Calculated properties

HSE06-D3(BJ)//r2SCAN+rVV10 gives the etch step (*O)2SiF2 + Cl2(g) → (*O)SiClF2 + *OCl (Cl2 breaking the Si-O back bond; once the site has reacted with 1 HF) on (101) surface of α-cristobalite SiO$_2$ with 4.9 fluorine atoms per square nanometer (1.63 nm² supercell) (remark: not checked against measurements) an energy of adsorption before reaction (negative = favourable) of -0.27 eV, a product energy relative to the separated reactants of 1.11 eV and a reaction energy E$_{rxn}$ of product formation at the best site located, referenced to infinitely separated reactants of 1.06 eV. rev-vdW-DF2//r2SCAN+rVV10 predicts that the reaction PH3(g) + Cl* → PH2* + HCl(g) (exchange with a surface group; the molecule's H atom bonds to the surface group's Cl atom, and the rest of the molecule stays on the surface) at a surface Ga atom on otherwise clean GaAs(001)-c(4×4)α (one neighbouring As carries H, the dimer sits mid-block, 1.28 nm² cell) (remark: not checked against measurements) has a ΔE$_{ads}$ before reaction (negative if bound) of -0.69 eV, an energy change on going from the separated reactants to the separated products of 0.60 eV and a ΔE$_{rxn}$ from the separated reactants to the adsorbed products, prior to desorption of 0.72 eV. HSE06-D3(BJ)//r2SCAN+rVV10 with a ωB97M-V cluster correction predicts that the etch step (*Ge)(*GeF)2GeF + HCl(g) → (*Ge)(*GeF)GeClF + *GeHF (HCl breaking the Ge-Ge chain bond) on Ge(110):F (1 F per top Ge) (1.36 nm² supercell) (remark: not checked against measurements) has an energy of adsorption before reaction (negative = favourable) of -0.30 eV and a product energy relative to the separated reactants of 0.48 eV. ωB97M-V//r2SCAN+rVV10 predicts that the ligand transfer F* + CH3COCl → Cl* + CH3COF, which hands Cl to a top Zn atom (originally bonded to 4 F and 1 O) on fluorinated wurtzite ZnO(10-10), with 11.9 F per nm² (1.34 nm² cell) (remark: not checked against measurements; other bonds change too; the surface is metastable, as it has a lower form) has an adsorption energy of the reactant in the initial state, negative when bound of -0.83 eV. rev-vdW-DF2//r2SCAN+rVV10 predicts that the ligand transfer Cl* + H(Me2amd) → Me2amd* + HCl (Me2amd = N,N'-dimethylacetamidinate), which hands Me2amd to a top Hf atom (originally bonded to 4 O and 3 Cl) on chlorinated ($\bar{1}$11)-oriented slab of monoclinic HfO$_2$ with 9.2 × 10¹⁴ chlorine atoms per cm² (surface unit cell of 1.31 nm²) (remark: not checked against measurements; includes the strain of a crowded layer) has an adsorption energy of the reactant in the initial state, negative when bound of -0.43 eV and an energy change of reaction at infinite separation of reactants and products, using the lowest-energy form of the surface found of 0.98 eV. HSE06-D3(BJ)//r2SCAN+rVV10 with a CCSD(T) cluster correction predicts that the reaction SnH4(g) → SnH3* + H* (dissociative adsorption) at the two atoms of the upper terrace's last dimer (bare Si and bare Si) on otherwise H-covered Si(001)-2×1 with rebonded SB steps (4.73 nm² cell) (remark: not checked against measurements) has a ΔE$_{ads}$ before reaction (negative if bound) of -0.29 eV and a reaction energy from separated reactants to product of -2.55 eV. HSE06-D3(BJ)//r2SCAN+rVV10 gives the etch step (*N)2(*NH)SiF + Cl(g) → (*N)2SiClF + *NH• (Cl• breaking the Si-N back bond (to *NH), from the Si side) on β-Si3N4(0001) with 6.0 F and 6.0 NH per nm² (1.50 nm² cell) (remark: not checked against measurements; the gas has taken charge in one state, which semilocal DFT tends to put too low; without the halogen atom's spin-orbit coupling) an adsorption energy of the reactant in the initial state, negative when bound of -0.08 eV.